Compound  Space group  System  Method  Remark  Result
beta-silicon nitride  -  C interstitial defect (C_i), charge +3, spin 1/2, about Cs symmetry, nucleus: N with 1 C at 1.41 Å and 2 Si at 1.73 Å, 1.41 Å from the atom with the most spin  DD-PBE0 on HSE06 geometries  -  a_iso(¹⁴N) 16.8 MHz; ¹⁴N dipolar HFCC A_dip (A∥ = A_iso + 2A_dip) 7.68 MHz; quadrupolar coupling constant C_Q for nitrogen-14 2.35 MHz; atomic spin population (Voronoi partitioning) 0.139 electrons
reaction CH3C(CH2)C(CH3)CH3* → dmbd* + H* on Ru/Si-terminated CsCl-type RuSi(110)  -  dmbd: 2,3-dimethylbutadiene  harmonic transition-state theory on rev-vdW-DF2  this method missed its lab check on barriers  log₁₀ of the forward rate constant k_f (s⁻¹) at 200 °C 7.2; log₁₀ of the forward rate constant k_f (s⁻¹) at 300 °C 8.3; log₁₀ of the forward rate constant k_f (s⁻¹) at 400 °C 9.0; log10 of the reverse rate constant in s⁻¹ at 300 °C, per site at unit coverages 7.3
an isolated pair of neutral K and Cr atoms  -  lowest electronic state found, head-on collision, by centre-of-mass energy  scalar-relativistic ωB97M-V  not checked against measurements  turning-point distance for a collision energy of 1000 eV 0.4837 angstrom; turning-point distance for a collision energy of 3000 eV 0.3231 angstrom
gaseous WCl4(NH2)  -  name: amidotetrachlorotungsten  binary-encounter-Bethe (BEB) theory on Hartree-Fock orbitals with an ωB97M-V threshold  not checked against measurements; Hartree-Fock's electronic state may differ from DFT's  peak electron-impact TICS 18.3 Å²; peak position of the electron-impact ionization cross section 74 eV
lone ruthenium atom on a free-standing one-layer 1T-PtS2 membrane with two S vacancies, one in each face and as near each other as possible  -  -  r2SCAN+rVV10  this method missed its lab check; the empty opening is metastable  transition-state energy for penetration relative to the free atom -3.80 eV; energy change on moving one Ru atom from the bulk to the transition state for crossing the sheet 2.87 eV; saddle-point energy for permeation through the sheet, relative to an adatom on the pristine sheet -0.60 eV
NiAl  Pm-3m  slip by [001] on (110), under 2% tensile biaxial strain in the plane  DFT-r2SCAN  not checked against measurements  unstable stacking energy, atoms relaxed laterally as well as along the fault normal 785 mJ/m²; position of the unstable stacking fault as a fraction of the slip vector (normal and lateral relaxation) 0.3
low quartz (silica)  -  substitutional Re on the Si site (Re_Si), charge -1, spin 2, about C2 symmetry, nucleus: O with 2 Si at 1.60 to 1.62 Å, 4.04 Å from the atom with the most spin, mean of 2 alike  PBEsol on HSE06 geometries  the ground state is unsure  isotropic ¹⁷O HFCC -1.19 MHz; anisotropic part b of the ¹⁷O hyperfine interaction (A∥ = a_iso + 2b) -0.25 MHz; ¹⁷O C_Q -4.98 MHz; atomic spin population (Voronoi partitioning) 0.005 electrons
a-InGaZnO4 (cooling rate 270 K/ps)  -  metal atom (of those within 4 Å) whose 1s level changes most at interstitial H (charge +1)  HSE06 ΔSCF on r2SCAN geometries  not checked against measurements; a learned potential made the glass; without the cell's charged background, about 0.2 eV higher per unit of positive charge; some sites include a lasting rearrangement of the glass  Ga 2p binding energy minus its mean value in the defect-free film (averaged over 12 Ga sites) 0.34 eV; minimum Ga 2p core-level shift (CLS) across 12 Ga sites, referenced to the mean Ga binding energy in the defect-free film -0.12 eV; Ga 2p core-level binding energy shift relative to the Ga average in the defect-free film (maximum over 12 sites where the atom is Ga) 0.65 eV; Ga 2p core-level shift (CLS) averaged over the 9 sites with 4 O as bonded neighbours and referenced to the mean Ga binding energy in the defect-free film 0.38 eV; Ga 2p core-level shift (CLS) averaged over the 3 sites with 5 O as bonded neighbours and referenced to the mean Ga binding energy in the defect-free film 0.22 eV; In 3d binding energy minus its mean value in the defect-free film (averaged over 8 In sites) 0.27 eV
vitreous Si4O5N2  -  reaction Si-O + H2O → Si-OH + H-O of one molecule with one Si-O bond, after reaction at a single site chosen for low TS energy (bond length 1.64 Å, attacked Si bound to 3 O and 1 N, leaving O bound to 2 Si at 94° to the reacting bond)  r2SCAN+rVV10  a learned potential made the glass  Bader charge on the attacked Si atom 3.21 e; partial charge (Bader) on the leaving O -1.48 e; q_Bader(O of the molecule) -1.46 e; net atomic charge of the transferred H from Bader analysis 0.66 e
O-covered Al(111) at a coverage of 14.5 O atoms/nm², starting from the clean surface  -  removal of one surface atom as AlO(g), 0.83 nm² surface cell  r2SCAN+rVV10  not checked against measurements; an upper bound  E_removal (easiest site found, any ligands from the surface) 8.65 eV
clean (0001) surface of ruthenium  -  I atom (in I3Ti; bonded to Ti, and to 3 Ru of the surface; one of 3 alike) of reacted TiI4 (split into I3Ti (on Ru) and I (on Ru)), coverage 0.99 × 10¹⁴ cm⁻²  r2SCAN ΔSCF on r2SCAN+rVV10 geometries  not checked against measurements; other products may be lower  core-level I 3d5/2 binding-energy shift (relative to I bonded to Ti in gaseous titanium tetraiodide, after adding the adsorbate-free surface's work function) -0.80 eV; initial-state part of the I 3d5/2 shift (relative to I bonded to Ti in gaseous titanium tetraiodide, after adding the adsorbate-free surface's work function) 1.58 eV; final-state (screening) part of the I 3d5/2 shift (relative to I bonded to Ti in gaseous titanium tetraiodide, after adding the adsorbate-free surface's work function) -2.38 eV
SiH2Cl2 adsorbed on the clean Cu(100) surface  -  molecular adsorption, coverage 0.99 nm⁻²  r2SCAN+rVV10  at best metastable, as a reacted form is lower in r2SCAN+rVV10  net atoms-in-molecules (Bader) charge on the adsorbate -0.40 e; adsorption-induced work function change 0.29 eV
the gas-phase dissociative ionization e⁻ + Co(O)H2 → CoH2⁺ (rearranged) + O + 2 e⁻  -  -  PBE0-D3(BJ)//ωB97X-D3(BJ)  not checked against measurements; the double hybrid and the other functionals disagree; a species has a lower, rearranged form; the neutral has a lower form  thermochemical reaction threshold ΔE(0 K) 10.18 eV
monoclinic HfO2  P21/c  Ag on Hf's site, net spin 1 μB at charge 0 and 0 μB at charge -1  DFT-HSE06  one charge is never the lowest (negative U); such energies were too low in their lab check  E_em^vert (e⁻ capture, initial q = 0) 3.15 eV
Ruddlesden-Popper Sr2TiO4 supercell (4 f.u.) in which Sn replaces 1 of the Ti atoms  -  unstressed P4/m phase, ideal Ruddlesden-Popper setting with a ≤ b  PBEsol on r2SCAN+rVV10 geometries  this method missed its lab check  a-axis high-frequency permittivity ε_∞ 4.74; high-frequency dielectric constant along b 4.74; ε_∞ along c 4.61
amorphous indium gallium oxide with an atomic In:Ga ratio of 3:1  -  In atom (neighbours O at 2.02, 2.05, 2.12 and 2.18 Å; nearest metal Ga at 3.11 Å; 2.12 Å from the defect) at an O vacancy (charge +1; the missing O was bonded to 3 In and 1 Ga; nearest metals In at 2.1 Å, In at 2.1 Å, Ga at 2.4 Å, In at 2.6 Å and In at 3.6 Å)  DFT-r2SCAN  a learned potential made the glass; it may ionize in a larger cell; this form is never the stable one in HSE06  s-channel spin population in the atom's projector augmented-wave sphere 0.027 electrons; n_p↑ − n_p↓ within the atomic PAW sphere 0.025 electrons; d contribution to the atomic spin moment inside the PAW sphere 0.010 electrons
the reaction Mo(OH)Cl4* + H* → MoCl4* + H2O* on Si-terminated Mo3Si(110)  -  -  r2SCAN+rVV10//rev-vdW-DF2  the same calculation in rev-vdW-DF2 missed its lab check; only an estimate, as no saddle converged; further bonds break past the saddle  E_TS − E_IS, with the reactants adsorbed separately as the initial state 1.51 eV
gaseous B(NH2)2  -  name: diamidoboron  r2SCAN-D4//ωB97X-D3(BJ)  not checked against measurements  vertical ionization energy 7.91 eV; adiabatic IE 5.95 eV; adiabatic EA -0.13 eV; negative-ion vertical detachment energy 0.05 eV
gas-phase reaction MgCp2(CO) → MgCp2 + CO  -  -  r2SCAN-D4//PBE0-D3(BJ)  not checked against measurements; a ligand is only loosely held  bond dissociation enthalpy at 298 K 5.2 kJ mol⁻¹
bare TiN(100)  -  tricarbonyl(trimethylenemethane)ruthenium adsorbed on a full inhibitor layer of acetylacetone (enol) (bound by Hacac → C5H7O2* + ½ H2; 3.4 per nm²), 1.78 nm² cell, gas at 10 Pa  transition-state theory on rev-vdW-DF2//r2SCAN+rVV10  not checked against measurements; its electronic state is in doubt; with estimated vibrations  log10 of the equilibrium fractional coverage by the intact molecule at 250 °C, ignoring reactions -10.8
gaseous Ru(dmae)⁻  -  quintet, anion of: (2-dimethylaminoethoxo)ruthenium  ωB97X-D3(BJ)  -  distance between Ru and O 2.123 angstrom; distance between Ru and N 2.427 angstrom; N–Ru–O angle 77 deg
Si30C10O55H30 supercell representing OSG (SiCOH) with 1 terminal methyl per 3 Si  -  reaction Si-O + NH3 → Si-NH2 + H-O of one molecule with one Si-O bond, min. found across such bonds  rev-vdW-DF2 on r2SCAN+rVV10 geometries  the same calculation in r2SCAN+rVV10 missed its lab check on reaction energies; the glass is a bond-switching model  energy of reaction from the separated gas molecule and glass, negative when energetically favored -0.20 eV
monoclinic zirconia  -  substitutional N on the O site neighboring substitutional F on the O site (N_O–F_O), energetically preferred configuration in each charge state  DD-r2SCAN  not checked against measurements  relaxation volume at charge -1, Fermi level at the top of the valence band 6.0 Å3; ΔV_rel (q = -1, E_F = E_C) 5.7 Å3
cubic diamond (carbon)  -  Cl substitutional (Cl_C), net charge: -1, unpaired electrons: 2, free-carrier scattering omitted  PBEsol (partly with r2SCAN force constants) + T-matrix and Boltzmann transport  the same calculation in r2SCAN missed its lab check on dopants that give free carriers; leaves out scattering by the defect's spin or reorientation; from a small supercell, whose images affect the defect strongly; the force constants are rough  lattice contribution to the thermal conductivity at 300 K with 1 × 10¹⁷ defects per cm³ 2290 W/(m·K); lattice thermal conductivity at 300 K for a defect concentration of 1 × 10¹⁸ cm⁻³ 2120 W/(m·K); phonon contribution to the thermal conductivity at 300 K with 1 × 10¹⁹ defects per cm³ 1400 W/(m·K); lattice thermal conductivity at 300 K for a defect concentration of 1 × 10²⁰ cm⁻³ 542 W/(m·K)